Simulation summary

* MgHgPbSiP4 (I-4): r²SCAN density ρ 5.112 g/cc, average distance from each atom to its closest neighbor 2.376 angstrom, unit-cell parameter a 5.789 angstrom, lattice parameter c 11.32 angstrom, mean nearest-neighbour (NN) distance of silicon for a coordination number of 4 2.255 angstrom, mean nearest-neighbour (NN) distance of lead for a coordination number of 4 2.616 angstrom
* In2ZrBr6 (R-3): r²SCAN+rVV10 density ρ 4.632 g/cc, average distance from each atom to its closest neighbor 2.777 angstrom, unit-cell parameter a 7.495 angstrom, lattice parameter c 17.69 angstrom, mean nearest-neighbour (NN) distance of indium for a coordination number of 9 3.565 angstrom
* La2Ni3PdAu3 (Cm, no. 8): r²SCAN density ρ 11.78 g/cc, average distance from each atom to its closest neighbor 2.726 angstrom, unit-cell parameter a 9.124 angstrom, unit-cell parameter b 5.288 angstrom, lattice parameter c 8.074 angstrom, conventional-cell β 123.6 deg
* In5ScN6 (Pmm2, no. 25): HSE06 density ρ 6.353 g/cc, average distance from each atom to its closest neighbor 2.138 angstrom, unit-cell parameter a 3.518 angstrom, unit-cell parameter b 10.53 angstrom, lattice parameter c 4.959 angstrom, mean nearest-neighbour (NN) distance of indium for a coordination number of 4 2.160 angstrom
* Ti6CrMn3Ir2 (Amm2, no. 38): r²SCAN density ρ 8.803 g/cc, average distance from each atom to its closest neighbor 2.596 angstrom, unit-cell parameter a 6.088 angstrom, unit-cell parameter b 4.268 angstrom, lattice parameter c 12.90 angstrom, mean nearest-neighbour (NN) distance of manganese for a coordination number of 8 2.617 angstrom
* Cs5AuAsP (R3m): HSE06 density ρ 5.061 g/cc, average distance from each atom to its closest neighbor 3.229 angstrom, unit-cell parameter a 6.230 angstrom, lattice parameter c 28.33 angstrom, mean nearest-neighbor distance dNN(As) 2.531 angstrom, mean nearest-neighbor distance dNN(P) 2.385 angstrom
* Sc2IrNi2Pt (C2/m): r²SCAN density ρ 10.89 g/cc, average distance from each atom to its closest neighbor 2.601 angstrom, unit-cell parameter a 8.802 angstrom, unit-cell parameter b 4.833 angstrom, lattice parameter c 5.327 angstrom, conventional-cell β 126.8 deg
* Mn4PdPtNi6 (C2/m, no. 12): r²SCAN density ρ 9.703 g/cc, average distance from each atom to its closest neighbor 2.563 angstrom, unit-cell parameter a 7.489 angstrom, unit-cell parameter b 7.044 angstrom, lattice parameter c 5.969 angstrom, conventional-cell β 108.3 deg